First-principles data

## single O$_2$ molecule in an interstitial position in amorphous 1:3 In-Zn oxide, at a site beside a void where it rests at charge 0 as a triplet O2 molecule, with O bonded to no metal, and O bonded to Zn at 2.47 Å
r2SCAN results
remark: a learned potential made the glass; not checked against measurements, and a related check on crystals missed; one site in one model; includes a lasting rearrangement of the glass
effective U parameter (correlation energy): 0.23 eV

## LuRuGe in Pnma, r2SCAN structure, axes b < a < c
HSE06 results
specific Sharvin conductance, (001) plane: 0.465 ×10¹⁵ S/m²
specific Sharvin conductance, (100) plane: 0.323 ×10¹⁵ S/m²
specific Sharvin conductance, (010) plane: 0.625 ×10¹⁵ S/m²
specific Sharvin conductance, (110) plane: 0.560 ×10¹⁵ S/m²
specific Sharvin conductance, (101) plane: 0.407 ×10¹⁵ S/m²
specific Sharvin conductance, (011) plane: 0.605 ×10¹⁵ S/m²

## formation of 2 H* from surface-bound H$_2$ on the (111) facet of Ir with CO already adsorbed at an areal density of 5.8 nm⁻², 1.03 nm² cell
r2SCAN+rVV10//rev-vdW-DF2 results
remark: the same calculation in rev-vdW-DF2 missed its lab check on clean surfaces' barriers; the saddle is mainly another motion than the bond's breaking
activation barrier relative to the adsorbed reactant: 0.06 eV
transition-state energy relative to the separately adsorbed products: 1.02 eV
transition-state energy relative to the gas-phase reactant: -0.03 eV

## amorphous InGaZnO4 with 6.9 OH per nm², surface Zn atom (bonded to 3 O, and to Cl of the adsorbate; 0.6 Å below the adsorbate-free surface's top heavy atom) beside intact adsorbed ZnCl2, coverage 0.86 per nm²
r2SCAN ΔSCF on r2SCAN+rVV10 geometries results
remark: its lab check passed, but had no case like this; one small patch, and a learned potential made the glass; the surface is metastable, as it has a lower form; its calibration, in a metal, may not carry over; a bond of the surface opens
Zn 2p3/2 BE (vs. E$_{vac}$ of the adsorbate-free surface, one-point calibration to experiment): 1026.53 eV

## the first intermediate in the aqueous cleavage of the Si-N bond of Si(OH)3-N(SiH3)2 (a cluster model of silicon nitride) by F⁻, 3 further explicit waters, etchant at 1 mol/L, associative path; at this point: adduct
ωB97M-V/SMD//B3LYP-D4 results
Wiberg bond order (WBO) of the silicon–nitrogen bond to the leaving group: 0.68
IAO partial charge of the central Si: 1.86 e
IAO partial charge of the leaving nitrogen atom: -1.33 e
Wiberg bond order of the new Si–F bond: 0.45

## V_O with 2 N substituting for 2 adjacent O, near the amorphous Al$_2$O$_3$/amorphous InGaZnO$_4$ interface, 0.7 Å into the amorphous InGaZnO4 from interface 2
HISS results
remark: one site in one model; a metastable level in HSE06; the glass itself may hold the carrier; includes a wider rearrangement of the stack; an unsure charge correction; the same calculation in HSE06 missed its lab check
E$_t$ − E$_v$ (+4/+3), a-InGaZnO$_4$: 2.77 eV
E$_t$ − E$_v$ (+3/+2), a-InGaZnO$_4$: 3.39 eV

## the reaction C2H4* → CH2CH* + H* on Al/Ni-terminated NiAl(110)
harmonic transition-state theory on rev-vdW-DF2 results
remark: this method missed its lab check on barriers
log10 of the forward rate constant in s⁻¹ at 200 °C: 4.4
log10 of the forward rate constant in s⁻¹ at 300 °C: 5.8
log10 of the forward rate constant in s⁻¹ at 400 °C: 6.7
log10 k$_b$ (s⁻¹ per site, unit coverages) at 300 °C: 7.0
log10 of the reaction probability per gas-surface collision at 300 °C: -6.4

## bare m-ZrO$_2$($\bar{1}$11) surface, F atom (in C4F4; bonded to C; F-C 1.35 Å; one of 2 alike) of reacted hexafluorobutadiene (split into C4F4 (on O and Zr) and 2 × F (on Zr)), coverage 0.75 per nm²
r2SCAN on r2SCAN+rVV10 geometries results
remark: other products may be lower
ground-state Bader charge of F: -0.65 e
Bader atomic charge q(F) in the core-hole final state, hole charge counted: 0.06 e
Bader electron gain ΔN of the adsorbate in response to core ionization (overestimates the transferred charge): 0.31
spread of initial-state F 1s binding-energy shifts over like sites (maximum minus minimum): 0.32 eV

## transition state of the gas-phase abstraction Ir(EtCp)(chd) + OH → Ir(cyclo[CH2CHCHCHCHCH])(EtCp) + H2O, doublet path; chd: 1,3-cyclohexadiene
ωB97X-D3(BJ) results
imaginary-mode wavenumber (magnitude): 1698 1/cm
Ir–O bond length (additional bond between the reactants): 2.11 angstrom
Mayer bond order of the additional Ir–O bond between the two reactants: 0.49
Hirshfeld partial charge summed over the first reactant's atoms: 0.10 e
excess of spin-up over spin-down electrons on the first reactant's atoms: 0.92

## bare Cu(111), H2O adsorbed on a full inhibitor layer of trichloro(propyl)silane (bound by Si(nPr)Cl3 → SiC3H7Cl2* + Cl*; 2.0 per nm²), 1.48 nm² cell
r2SCAN+rVV10 results
remark: includes a rearrangement of the surface
change in the surface-normal dipole moment per cell on adsorption, positive if its positive end is on the vacuum side: 0.02 e Å
adsorption-induced change in work function, ΔW: -0.02 eV
ΔZPE for adsorption: 0.10 eV
entropy of adsorption in the harmonic approximation at 250 °C and 1 bar: -147 J/(mol K)

## gas-phase reaction Nb(O)Me3 → Nb(O)Me2 + Me
a collision-limit estimate on PBE0-D3(BJ) results
remark: not checked against measurements; a structure keeps a stray imaginary mode
upper-bound log10 k(p→∞) at 200 °C, with k in s⁻¹: -14.9
upper-bound log10 k(p→∞) at 300 °C, with k in s⁻¹: -9.1
upper-bound log10 k(p→∞) at 400 °C, with k in s⁻¹: -5.1

## zinc blende InP, gold-for-indium substitution
r2SCAN+rVV10 with HSE06 band edges results
remark: spin-orbit coupling matters here, and is left out; less sure for a partly filled d or f shell
(0/-1) acceptor level above the valence band: 0.55 eV
(0/-1) acceptor level below the conduction band: 0.86 eV
(-1/-2) double acceptor level above the valence band: 0.97 eV
(-1/-2) double acceptor level below the conduction band: 0.44 eV

## gaseous W(O)Me, name: methyloxotungsten
r2SCAN-D4//ωB97X-D3(BJ) results
remark: not checked against measurements
IP_vert: 7.98 eV
AIE: 7.48 eV
vertical EA: 1.10 eV
EA (adiabatic): 1.12 eV
vertical detachment energy (VDE) of the anion: 1.14 eV

## surface reaction CCCC_ads → CCC_ads + C$_{ads}$ at the Si-terminated (110) surface of Mo$_3$Si
r2SCAN+rVV10//rev-vdW-DF2 results
remark: the same calculation in rev-vdW-DF2 missed its lab check
activation barrier relative to the adsorbed reactant: 2.05 eV

## gas-phase reaction SnHCl3 → SnHCl2 + Cl
a collision-limit estimate on r2SCAN-D4//PBE0-D3(BJ) results
remark: not checked against measurements
upper-bound log10 k(p→∞) at 200 °C, with k in s⁻¹: -22.1
upper-bound log10 k(p→∞) at 300 °C, with k in s⁻¹: -15.2
upper-bound log10 k(p→∞) at 400 °C, with k in s⁻¹: -10.4

## pristine Mo(110), reaction Mo(NtBu)2(NMe2)2 → Mo(NtBu)(NMe2)2* + NtBu* (Mo(NtBu)2(NMe2)2 = bis(tert-butylimido)bis(dimethylamido)molybdenum) at a full inhibitor layer of (dimethylamino)trimethylsilane (bound by SiMe3(NMe2) → SiC5H14N* + ½ H2; 2.0 per nm²), less one molecule per cell,, 1.54 nm² cell
r2SCAN+rVV10 results
remark: the inhibitors move aside, over an unknown barrier
q$_B$(reacting N, TS) from Bader charge analysis: -1.32 e

## HfZrO4 in Pc, Al on Hf's site next to a vacancy of O, polar orthorhombic phase, Hf and Zr in alternate (001) planes, charge 0, spin 1/2, on the O site with 2 Hf and 2 Zr at a mean 2.19 Å, about C1 symmetry
HSE06 results
N↑ − N↓ summed over all Al atoms: 0.00 electrons
N↑ − N↓ summed over all Hf atoms: 0.28 electrons
N↑ − N↓ summed over all O atoms: 0.31 electrons
N↑ − N↓ summed over all Zr atoms: 0.41 electrons

## reaction 13/3 TiSi2(s) + Ti(N(CH3)2)3Cp(g) → 26/3 SiC(s) + 7/3 TiC(s) + 3 TiN(s) + 23/2 H2(g)
optB88-vdW//rev-vdW-DF2 results
remark: this method missed its lab check, putting depositions too far uphill
ΔE$_{elec}$ of reaction: -10.76 eV
reaction free energy at 200 °C with each gas at 1 bar: -18.32 eV
reaction free energy at 300 °C with each gas at 1 bar: -19.36 eV
reaction free energy at 400 °C with each gas at 1 bar: -20.41 eV

## W(NtBu)2(NMe2)2 adsorbed on fluorinated monoclinic HfO2(-111), with 18.3 F per nm², coverage 0.57 per nm², intact
r2SCAN+rVV10 results
remark: the surface is metastable, as it has a lower form; a bond of the surface opens
shortest interfacial C-Hf bond, adsorbate C to substrate Hf: 2.81 angstrom
shortest interfacial N-Hf bond, adsorbate N to substrate Hf: 2.13 angstrom
largest change in tungsten-nitrogen bond length on adsorption: 0.172 angstrom
largest change in carbon-nitrogen bond length on adsorption: 0.085 angstrom

## double N substitution at adjacent upper and lower S sites of an isolated 2H-WS$_2$ monolayer
rev-vdW-DF2 results
remark: not checked against measurements
pairing energy for neutral pair from neutral constituents (isolated defects minus complex): -0.11 eV

## amorphous In-Ga oxide (In:Ga = 1:1), O atom (bonded to 2 In and 1 Ga; 3.17 Å from the defect) at an O vacancy (charge 0; the missing O was bonded to 3 In and 1 Ga; nearest metals Ga at 1.8 Å, In at 1.8 Å, In at 2.2 Å, In at 2.5 Å and Ga at 3.3 Å)
r2SCAN results
remark: not checked against measurements; a learned potential made the glass; with the core hole its sign may differ
O 1s binding energy shift without final-state effects, relative to the O average in the defect-free film: 0.48 eV
initial-state chemical shift of the O 1s XPS binding energy from the same atom's defect-free value: 0.10 eV

## 6-atom Ta nanocluster on ML h-BN, unreacted with the surface
rev-vdW-DF2 results
remark: the same calculation in r2SCAN+rVV10 missed its lab check
energy of the heaped or upright form less the flat-lying form: -2.11 eV

## bare RuAl(110), surface Al atom (bonded to 6 Ru and 3 Al, and to O of the adsorbate; 0.1 Å above the adsorbate-free surface's top heavy atom) beside intact adsorbed HCHO, coverage 1.00 per nm²
r2SCAN+rVV10 results
shortest Al–Ru bond length: 2.52 angstrom
maximum bond distance r$_{max}$(Al–Ru): 2.76 angstrom
min. Al-Al bond distance: 2.91 angstrom
largest bonded Al–Al distance: 2.99 angstrom
Al(surface)-O(adsorbate) bond distance: 1.89 angstrom

## rutile SnO$_2$, arsenic-for-oxygen substitution
r2SCAN results
no. of unpaired e⁻ (charge +5): 0.0
no. of unpaired e⁻ (charge +3): 0.0